DFT results

Li₂B₃O₄N (space group #36) by DFT-r2SCAN → E_compound − E_competing phases 84 meV/atom
Co₃IrPt₂ (space group #123) by DFT-r2SCAN → net magnetic moment μ 1.33 Bohr magnetons per atom
MnFe3In3GaO12 (space group P63/mmc) by LDA+U → spin-spiral rotation angle per unit length (generalized Bloch theorem) 363 ° per nm
Gd₅Ru₂O₁₂ (space group #12), (310) surface by DFT-r2SCAN → specific surface energy 1.30 J/m2
LaSi₂N₃ (space group #14), nonmagnetic calculation by DFT-r2SCAN → volume 13.9 A^3/atom
LiAlTiO₄ (space group #74) by DFT-r2SCAN → K_0 153 GPa
Sr₃Lu(BO₃)₃ (space group #148) by DFT-HSE06 → theoretical VBM–CBM gap 6.37 eV
Hf4PtSi5 (space group Cm) by DFT-r2SCAN → formation enthalpy -0.78 eV/atom
SrB₂O₃F₂ (space group #150) by G₀W₀@r2SCAN, before the exciton → theoretical G0W0 band gap without excitonic effects 10.65 eV
Ca₂SnS₄ (space group #65) by the RPA on two polymorphs → RPA correction to the energy relative to the starting structure 0.0 meV/atom, ΔE_RPA relative to the initial structure 0.0 meV/atom, additional stabilization from the RPA relative to the starting structure 0.0 meV/atom
Al₂GeS (space group #122) by DFT-r2SCAN → K_0 69 GPa
Sr₂CoPd₆ (space group #225), (311) surface by DFT-r2SCAN → WF 3.72 eV
NaNi₄O₈ (space group #12), double counting: following, bands: r2scan, kelvin: 600 by r2SCAN+DMFT at 600 K, paramagnetic → PM-state E_gap (DMFT) 0.0 eV, mass renormalisation factor within DMFT 1.40, largest long-time local moment (z component, paramagnetic DMFT) 0.21 μ_B, largest equal-time local moment ⟨m_z²⟩^(1/2) from dynamical mean-field theory (DMFT) 1.20 μ_B
pyroxene SrMnGe₂O₆ by r2SCAN+U → K_0 102 GPa
TcClF3 (space group Cmm2) by r2SCAN+rVV10 → formation enthalpy -2.03 eV/atom
Sn(OH)Br (space group P21/c) by r2SCAN+rVV10 → calculated density 4.60 g/cc, E_compound − E_competing phases -7 meV/atom, cohesive energy per atom 3.63 eV/atom
Nb₃MnC (space group #129) by DFT-r2SCAN → site magnetic moment (max.) 2.81 μ_B, magnetization 0.00 T, absolute spin polarisation at the Fermi level 0.00 %, E(lowest non-FM order) − E(FM) -349 meV per magnetic atom
Sr₄O₃ (space group #65) by DFT-r2SCAN → net magnetic moment μ 0.00 Bohr magnetons per atom
Zr₂Mn₃Bi (space group #194), double counting: fixed, bands: pbesol, kelvin: 600 by PBEsol+DMFT at 600 K with a fixed double counting, paramagnetic → PM-state E_gap (DMFT) 0.0 eV, largest long-time local moment (z component, paramagnetic DMFT) 2.76 μ_B, largest equal-time local moment ⟨m_z²⟩^(1/2) from dynamical mean-field theory (DMFT) 3.19 μ_B
MnAlF7 (space group C2221) by r2SCAN+U → K_0 41 GPa
Sc₆Si (space group #2) by DFT-r2SCAN (remark: the magnetic order is undecided) → net magnetic moment μ 0.14 Bohr magnetons per atom
NaLa₂Cu₃O₆ (space group #123) by DFT-HSE06 → volume 14.0 A^3/atom
YScTe₃ (space group #62) by r2SCAN+rVV10 → theoretical direct band gap 1.03 eV
iron mononitride (FeN) (space group #136) by DFT-r2SCAN → G 52 GPa, Young's modulus (Y) 140 GPa